Calculated properties

With HSE06 + spin-orbit coupling, we obtain for electron carriers in BaInGeF [P4/nmm] a S (300 K, doping 1e+18 cm⁻³) of -3 μV K⁻¹ and a S (300 K, doping 1e+19 cm⁻³) of -3 μV K⁻¹.
With r²SCAN + spin-orbit coupling, we obtain for electrons in Cs2CeCl6 [P-3m1] (remark: The undoped crystal's own electrons and holes change the coefficient by 10 μV/K or more up to 10¹⁹ per cm³ at 900 K, and the second set's often at heavier doping and lower temperature too. Those values, of which some even have their sign reversed, hang on the gap, and on giving electrons and holes the same relaxation time. r2SCAN usually makes a gap too narrow. HSE06 gives these bands a gap of 3.09 eV; The electrons are so heavy that they may hop rather than move in bands, which the calculation assumes) a S (300 K, doping 1e+19 cm⁻³) of -576 μV K⁻¹, a S (300 K, doping 1e+20 cm⁻³) of -377 μV K⁻¹ and a S (300 K, doping 1e+21 cm⁻³) of -170 μV K⁻¹.
Calculations on electron carriers in CuBe$_{2}$GaS$_{4}$ [I$\bar{4}$2m] with HSE06 + spin-orbit coupling yield a S (300 K, doping 1e+18 cm⁻³) of -517 μV K⁻¹, a S (300 K, doping 1e+19 cm⁻³) of -322 μV K⁻¹, a S (300 K, doping 1e+20 cm⁻³) of -146 μV K⁻¹ and a S (300 K, doping 1e+21 cm⁻³) of -45 μV K⁻¹.
Calculations on electron carriers in NaBC$_{6}$H$_{3}$F$_{5}$ [P2$_{1}$] with HSE06 + spin-orbit coupling yield a S (300 K, doping 1e+21 cm⁻³) of -11 μV K⁻¹.
Calculations on electrons in Cu2P7 [C2/m] with r²SCAN + spin-orbit coupling (remark: The undoped crystal's own electrons and holes change the coefficient by 10 μV/K or more up to 10¹⁹ per cm³ at 900 K, and the second set's often at heavier doping and lower temperature too. Those values hang on the gap, and on giving electrons and holes the same relaxation time. r2SCAN usually makes a gap too narrow) yield a S (300 K, doping 1e+21 cm⁻³) of -40 μV K⁻¹.
Calculations on holes in Ba$_{3}$Ge$_{2}$N$_{2}$ [P2$_{1}$/m] with HSE06 + spin-orbit coupling yield a S (300 K, doping 1e+18 cm⁻³) of -5 μV K⁻¹ and a S (300 K, doping 1e+21 cm⁻³) of -7 μV K⁻¹.
Calculations on holes in Ru$_{4}$Al$_{3}$B$_{2}$ [P4/mmm] with HSE06 + spin-orbit coupling yield a S (300 K, doping 1e+21 cm⁻³) of 1 μV K⁻¹.
Calculations on electron carriers in Y$_{2}$Mo$_{4}$O$_{15}$ [P2$_{1}$/c] with HSE06 + spin-orbit coupling yield a S (300 K, doping 1e+21 cm⁻³) of -57 μV K⁻¹.
With HSE06 + spin-orbit coupling, we obtain for holes in CuCd$_{2}$GaSe$_{4}$ [I$\bar{4}$2m] a S (300 K, doping 1e+18 cm⁻³) of 527 μV K⁻¹, a S (300 K, doping 1e+19 cm⁻³) of 331 μV K⁻¹, a S (300 K, doping 1e+20 cm⁻³) of 153 μV K⁻¹ and a S (300 K, doping 1e+21 cm⁻³) of 56 μV K⁻¹.
Calculations on holes in InS [P$\bar{6}$m2] with HSE06 + spin-orbit coupling yield a S (300 K, doping 1e+21 cm⁻³) of 29 μV K⁻¹.
Calculations on holes in Bi$_{3}$AsTe$_{6}$ [R3m] with r²SCAN + spin-orbit coupling (remark: The undoped crystal's own electrons and holes change the coefficient by 10 μV/K or more up to 10¹⁹ per cm³ at 300 K, up to 10²⁰ at 600 K and up to 10²⁰ at 900 K, and the second set's often at heavier doping and lower temperature too. Those values, of which some even have their sign reversed, hang on the gap, and on giving electrons and holes the same relaxation time. r2SCAN usually makes a gap too narrow. HSE06 gives these bands a gap of 0.07 eV) yield a S (300 K, doping 1e+21 cm⁻³) of 27 μV K⁻¹.
With HSE06 + spin-orbit coupling, we obtain for holes in CuHg$_{2}$BSe$_{4}$ [I$\bar{4}$] a S (300 K, doping 1e+18 cm⁻³) of 469 μV K⁻¹, a S (300 K, doping 1e+19 cm⁻³) of 284 μV K⁻¹, a S (300 K, doping 1e+20 cm⁻³) of 134 μV K⁻¹ and a S (300 K, doping 1e+21 cm⁻³) of 59 μV K⁻¹.
With r²SCAN + spin-orbit coupling, we obtain for holes in La$_{3}$Si$_{3}$Cl$_{2}$ [C2/m] (remark: The undoped crystal's own electrons and holes change the coefficient by 10 μV/K or more up to 10²¹ per cm³ at 300 K, up to 10²¹ at 600 K and up to 10²¹ at 900 K, and the second set's often at heavier doping and lower temperature too. Those values, of which some even have their sign reversed, hang on the overlap, and on giving electrons and holes the same relaxation time. r2SCAN can close a real gap. HSE06 gives these bands no gap) a S (300 K, doping 1e+18 cm⁻³) of -5 μV K⁻¹, a S (300 K, doping 1e+19 cm⁻³) of -5 μV K⁻¹, a S (300 K, doping 1e+20 cm⁻³) of -5 μV K⁻¹ and a S (300 K, doping 1e+21 cm⁻³) of -12 μV K⁻¹.
Calculations on electron carriers in As$_{2}$Se$_{3}$ [P$\bar{1}$] with HSE06 + spin-orbit coupling yield a S (300 K, doping 1e+21 cm⁻³) of -29 μV K⁻¹.
Calculations on holes in Zr$_{2}$NiAs$_{2}$ [P6$_{3}$/mmc] with r²SCAN + spin-orbit coupling (remark: The undoped crystal's own electrons and holes change the coefficient by 10 μV/K or more up to 10²¹ per cm³ at 300 K, up to 10²¹ at 600 K and up to 10²¹ at 900 K, and the second set's often at heavier doping and lower temperature too. Those values, of which some even have their sign reversed, hang on the overlap, and on giving electrons and holes the same relaxation time. r2SCAN can close a real gap. HSE06 gives these bands no gap) yield a S (300 K, doping 1e+21 cm⁻³) of -4 μV K⁻¹.
Calculations on holes in In2TeSe2 [C2/m] with r²SCAN + spin-orbit coupling (remark: The undoped crystal's own electrons and holes change the coefficient by 10 μV/K or more up to 10¹⁸ per cm³ at 600 K and up to 10¹⁹ at 900 K, and the second set's often at heavier doping and lower temperature too. Those values, of which some even have their sign reversed, hang on the gap, and on giving electrons and holes the same relaxation time. r2SCAN usually makes a gap too narrow. HSE06 gives these bands a gap of 0.91 eV) yield a S (300 K, doping 1e+21 cm⁻³) of -3 μV K⁻¹.